PBEsol gives a neutral H interstitial in α-hafnium (36-atom supercell) a largest displacement of a host atom of 0.081 Å. PBEsol predicts that a neutral Sn interstitial in Mg2SnSiN4 (I-4) (32-atom cell) has a largest displacement of a host atom of 1.658 Å. PBE gives a neutral Ge interstitial in Ge3C (P3m1) (32-atom cell) a largest displacement of a host atom of 1.704 Å. PBEsol gives a neutral native S interstitial in B1 magnesium sulfide (32-atom supercell) a largest displacement of a host atom of 0.965 Å. PBE gives a neutral B interstitial in TiZr2N3 (P-3m1) (24-atom cell) a largest displacement of a host atom of 0.477 Å. PBE+D3(BJ) predicts that a neutral Li interstitial in BiSbS3 (#2) (30-atom supercell) has a largest displacement of a host atom of 0.259 Å. PBE+D3(BJ) gives a neutral H interstitial in 1T-platinum diselenide (biaxial ε_∥ = +1.5% on (0001), 27 atoms/cell) a largest displacement of a host atom of 0.465 Å. PBE predicts that a neutral native Cs interstitial in CsCl-type cesium hydride (32-atom supercell) has a largest displacement of a host atom of 1.065 Å. PBE predicts that a neutral native Al interstitial in ZrTaAlC (#164) (32-atom supercell) has a largest displacement of a host atom of 0.902 Å. PBE+D3(BJ) gives a neutral Mo interstitial in MoNbS4 (P-6m2) (24-atom cell) a largest displacement of a host atom of 2.995 Å. PBEsol predicts that a neutral H interstitial in Zr3TaC4 (R-3m) (32-atom cell) has a largest displacement of a host atom of 0.098 Å. PBEsol predicts that a neutral native N interstitial in ε-dititanium nitride (#136) (24-atom supercell) has a largest displacement of a host atom of 0.075 Å. r2SCAN gives a neutral native Pa interstitial in Pa3Sb4 (#220) (28-atom supercell) a largest displacement of a host atom of 0.353 Å. PBE gives a neutral native Re interstitial in Re (rhenium) (#194) (36-atom supercell) a largest displacement of a host atom of 1.092 Å. PBEsol gives a neutral native In interstitial in 3R-copper indium oxide (28-atom supercell) a largest displacement of a host atom of 0.674 Å. PBE gives a neutral Cu interstitial in Nb2AsP (#44) (36-atom supercell) a largest displacement of a host atom of 0.250 Å. PBE gives a neutral native Si interstitial in Co2Ni3Si10 (#12) (45-atom supercell) (remark: doubtful: the result may have an error that comes from the set-up or the analysis) a largest displacement of a host atom of 2.671 Å. PBEsol predicts that a neutral native Mn interstitial in MnS (manganese sulfide) (#166) (28-atom supercell) has a largest displacement of a host atom of 0.487 Å. r2SCAN predicts that a neutral Hf interstitial in Hf4ZrC5 (C2/m) (30-atom cell) has a largest displacement of a host atom of 0.499 Å. PBEsol predicts that neutral antisite Cu on the Na sublattice (10-fold site) in Na3Cu5O4 (#8) (24-atom supercell) has a largest displacement of a host atom of 0.395 Å. PBEsol gives a neutral Li interstitial in AgAlTe2 (silver aluminum telluride) (#166) (28-atom supercell) a largest displacement of a host atom of 0.194 Å. r2SCAN gives a neutral Ar interstitial in LaNbO4 (lanthanum niobate) (#88) (24-atom supercell) a largest displacement of a host atom of 0.564 Å. PBEsol gives a neutral Li interstitial in Ga5BAs6 (#156) (48-atom supercell) a largest displacement of a host atom of 0.627 Å. LDA predicts that a neutral native Al interstitial in CuAu-I GaAlAs2 (32-atom supercell) has a largest displacement of a host atom of 2.394 Å.